Computed values

TiCoNiAl (Pmmm)
functional: DFT-PBEsol
lowest ω_opt(Γ) (< 0 if imaginary): 109.8 cm-1

Cu4Si (I4/m), +2.25% uniaxial strain along [001]
functional: PET-MAD-S 1.6 (machine-learned potential)
lowest ω_opt(Γ) (< 0 if imaginary): 126.1 cm-1

CoRh2Ir (I-4m2)
functional: SevenNet-l3i5 (machine-learned potential)
lowest ω_opt(Γ) (< 0 if imaginary): 92.42 cm-1

PbLaKSeTe2 (Cmcm)
functional: MACE-MPA-0 (machine-learned potential)
lowest ω_opt(Γ) (< 0 if imaginary): 11.07 cm-1

LuAlTa2O8 (Cmmm)
functional: MACE-MPA-0 (machine-learned potential)
lowest ω_opt(Γ) (< 0 if imaginary): -32.97 cm-1

Ba2RuRhGe2 (P-4m2), +0.5% uniaxial strain along [100]
functional: DFT-HSE06
lowest ω_opt(Γ) (< 0 if imaginary): 63.82 cm-1

niobium disulfide (NbS2) (R-3m), -1% biaxial strain in the (0001) plane
functional: r²SCAN+D3(BJ)
lowest ω_opt(Γ) (< 0 if imaginary): 228.9 cm-1

LiSr2AgO4 (P4/mmm)
functional: DFT-HSE06
lowest ω_opt(Γ) (< 0 if imaginary): 95.75 cm-1